rev-vdW-DF2 run on tetragonal Ru₃W (space group No. 123) (remark: doubtful) finished: mean Fermi velocity ⟨vF⟩ = 4.480 10⁵ m/s
DFT-PBEsol run on Ga6Sb3Se2S (space group C2/m) (remark: doubtful: the cell and its end members may not have kept one structure) finished: Ga₂SbSe–Ga₂SbS mixing energy (R-3m endmembers as reference) = 1.202 meV per atom